First-principles data

| Compound | Space group | Method | Formation energy from the elements [eV per atom] |
|---|---|---|---|
| BiLuO6Te | P-31c, trigonal | PBE | -1.75 |
| I6Rb2Sn | P2_1/c, monoclinic | r²SCAN+rVV10 | -1.02 |
| Mn4SbTe3 | P63/mmc | r²SCAN | -0.41 |
| GaInO4Sr | Pnma, orthorhombic | r²SCAN | -2.34 |
| Fe2O4Y | C2/m, monoclinic | r²SCAN+U | -2.42 |
| Rb2Se | Pnma, orthorhombic | r²SCAN+rVV10 | -1.26 |
| C5Ta4V | I4/m, tetragonal | r²SCAN+rVV10 | -0.68 |
| AsMn2TeTl | P4/nmm, tetragonal | r²SCAN+rVV10 | -0.39 |
| ZrTiGa2 | P4/mmm | r²SCAN | -0.52 |
| RbHgF3 | C2/m | r²SCAN+rVV10 | -2.12 |
| Eu2AsBr | R-3m | PBE | -1.58 |
| Ba3MoO6 | I4/m, tetragonal | r²SCAN | -2.77 |
| CsFeMgSe3 | Cmcm, orthorhombic | r²SCAN+rVV10 | -1.08 |
| ordered Na0.75Li0.25Br | Cmc2_1, orthorhombic | PBE | -1.56 |
| BBeCo | Cmcm, orthorhombic | r²SCAN | -0.23 |
| Br7F3Nb2 | C2, monoclinic | vdW-DF-cx | -1.53 |